Calculated properties

Formula	Symmetry	Theory	Average electron effective mass [m₀]
Li3CeU2Se6	C2/m	r2SCAN meta-GGA	0.39
PbCdF4	P4/mmm	r2SCAN meta-GGA	0.50